| crystal | symmetry | case | theory | result |
|---|---|---|---|---|
| Si₅C | P3m1, No. 156 | +0.8% (0001) biaxial strain | DFT (LDA) | density of states within about 0.2 eV of the Fermi level 0.130 states/eV per atom; energy relative to the unstrained cell 1.123 meV/atom; mean in-plane stress, positive in tension 1.489 GPa |
| LaCoGa3 | I4mm | - | WC | density of states within about 0.2 eV of the Fermi level 0.810 states/eV per atom |
| YIr2Zn | R3m | - | HISS | density of states within about 0.2 eV of the Fermi level 0.349 states/eV per atom; mean Fermi velocity 6.448 10⁵ m/s |
| MgRh₅ | R32, No. 155 | at 12 gigapascals | DFT-PBEsol | density of states within about 0.2 eV of the Fermi level 1.328 states/eV per atom |
| ZrRhCo4 | F-43m | - | DFT-PBEsol | density of states within about 0.2 eV of the Fermi level 1.271 states/eV per atom; spin polarisation near the Fermi level -67.18 %; shear modulus (Hill average) 88.50 GPa; Young's modulus (Hill average) 234.1 GPa; elastic constant C11 329.9 GPa; elastic constant C12 164.9 GPa |
| rutile RuO₂ | - | -0.75% (001) biaxial strain | mBEEF | density of states within about 0.2 eV of the Fermi level 0.472 states/eV per atom; energy relative to the unstrained cell 1.807 meV/atom; mean in-plane stress, positive in tension -3.361 GPa |
| C49 ZrSi₂ | - | uniaxial [100] strain of +3% | LAK | density of states within about 0.2 eV of the Fermi level 0.253 states/eV per atom |
| SnTi₂S₂Se₄ | C2, No. 5 | - | rVV10 | density of states within about 0.2 eV of the Fermi level 0.338 states/eV per atom |